1. D022 NbAl3, Al-site In (site 2 of 2), In doping level: 6.67%: optPBE-vdW near-Fermi-level density of states (DOS, window half-width ≈ 0.4 eV) 0.191 states/eV per atom
2. BaPtAl2 [Cmcm]: HSE06 near-Fermi-level density of states (DOS, window half-width ≈ 0.4 eV) 0.448 states/eV per atom
3. Ti2Ta5Nb [#139]: r²SCAN+SOC near-Fermi-level density of states (DOS, window half-width ≈ 0.4 eV) 1.438 states/eV per atom
4. La2Ni4GaSi3 [#115], neutral antisite Ga on the Si sublattice (4-fold site), supercell size: 30 atoms: PBEsol near-Fermi-level density of states (DOS, window half-width ≈ 0.4 eV) 0.730 states/eV per atom
5. Ti5Mo3C2N2 [C2], neutral Mo vacancy (next to 1 C and 2 N), 36-atom cell: r²SCAN+SOC near-Fermi-level density of states (DOS, window half-width ≈ 0.4 eV) 0.570 states/eV per atom
6. Fe2Ir3RhPt3 [Cm]: TM (remark: not the ground state) near-Fermi-level density of states (DOS, window half-width ≈ 0.4 eV) 1.061 states/eV per atom, spin polarization near E_F 2.84 %, largest local spin magnetic moment μ_spin 2.896 μB
7. Hf3AlN [Cmcm]: MS-PBEl near-Fermi-level density of states (DOS, window half-width ≈ 0.4 eV) 0.492 states/eV per atom
8. A15 Nb3Ir, Ir-site Pt, Pt doping level: 12.5%: PBEsol near-Fermi-level density of states (DOS, window half-width ≈ 0.4 eV) 0.793 states/eV per atom
9. Ta5Ru6Pt [#12], neutral vacancy on the Ta sublattice (site 2 of 3), supercell size: 24 atoms: rev-vdW-DF2 near-Fermi-level density of states (DOS, window half-width ≈ 0.4 eV) 0.632 states/eV per atom
10. Hf2PtAl2 [#127]: LAK near-Fermi-level density of states (DOS, window half-width ≈ 0.4 eV) 0.337 states/eV per atom
11. CaPd6Bi [#123]: LDA near-Fermi-level density of states (DOS, window half-width ≈ 0.4 eV) 0.565 states/eV per atom
12. TiTaWMo [#216], neutral vacancy on the Mo sublattice, supercell size: 32 atoms: r²SCAN+SOC near-Fermi-level density of states (DOS, window half-width ≈ 0.4 eV) 1.169 states/eV per atom
13. Al2Fe25 [I4/mmm], middle pair: PBEsol (remark: doubtful) near-Fermi-level density of states (DOS, window half-width ≈ 0.4 eV) 1.339 states/eV per atom, spin polarization near E_F 1.50 %, M_tot per cell 6.521 μB, largest local spin magnetic moment μ_spin 1.525 μB
14. ZrAuInSn [Pmmm], neutral Zr-on-Au antisite, 32-atom cell: LDA near-Fermi-level density of states (DOS, window half-width ≈ 0.4 eV) 0.484 states/eV per atom
15. MnCo4Ge6 [#121], Ge-site Sn (4-fold site), on 1 of 18 sublattice sites: r2SCAN near-Fermi-level density of states (DOS, window half-width ≈ 0.4 eV) 0.343 states/eV per atom, spin polarization near E_F -9.89 %, M_tot per cell 15.01 μB, largest local spin magnetic moment μ_spin 4.405 μB
16. SrAu2ZnGa [#119], neutral antisite Ga on the Au sublattice, supercell size: 25 atoms: TM near-Fermi-level density of states (DOS, window half-width ≈ 0.4 eV) 0.457 states/eV per atom